Compound  Space group  Case  Theory  Remark  Isotropic ¹⁷O HFCC [MHz]  Uniaxial hyperfine constant b of the oxygen-17 nucleus (A∥ = a + 2b) [MHz]  ¹⁷O quadrupole coupling constant [MHz]  Nuclear quadrupole coupling asymmetry η  Voronoi spin population of the atom [electrons]  Atomic s spin population ρs (PAW sphere) [electrons]
HfO2  Pca21  N on O's site next to Sc on Hf's site, charge +1, spin 1/2, on the O site with 3 Hf at a mean 2.10 Å, about C1 symmetry, nucleus: O with 4 Hf at 2.12 to 2.29 Å, 2.5 Å from the atom with the most spin  HSE06 hybrid DFT  the electron may be partly the host's own  -6.69  -2.94  -1.49  0.71  0.015  0.001
sapphire (aluminum(III) oxide)  -  substitutional C impurity at the O site adjacent to a substitutional Mg impurity at the Al site (CO–MgAl), charge 0, spin 1/2, about C1 symmetry, nucleus: O with 4 Al at 1.83 to 1.98 Å, 2.5 Å from the atom with the most spin  HSE06 hybrid DFT  -  -23.6  -9.74  2.61  0.30  0.056  0.003